With r2SCAN+rVV10, we obtain for the (011) facet of C5H6N3NaO7 (P21/m) (outermost layer a half-occupied layer of H, subsurface O, a half-occupied layer of H and Na) an outward displacement of the outermost H atoms relative to the slab centre of -0.06 Å.